Simulation summary

With DFT-LDA, we obtain for cubic RbKHgTe (F-43m, No. 216) an E_f of -0.7 eV/atom.
With OFR2, we obtain for tetragonal CoNiAs (P4/nmm, No. 129) an E_f of -0.2 eV/atom.